Computed values

We ran r2SCANh on rhombohedral Ni9MnTi6O24 in R3, No. 146 and found that its formation energy per atom is -2.33 eV per atom.
We ran r2SCAN on triclinic ordered W0.5Mo0.5O3 in P-1, No. 2 and found that its shear modulus is 41 GPa and its elastic modulus is 91 GPa.
We ran HSE06 on orthorhombic Cs4CaMg2Br4Cl6 in Cmce, No. 64 and found that its calculated smallest direct gap is 5.51 eV and its calculated E_gap with SO coupling is 5.38 eV.
When HfCu4Si2 in P42/mnm is calculated with r2SCAN, the magnetic moment per atom is 0.00 μ_B/atom.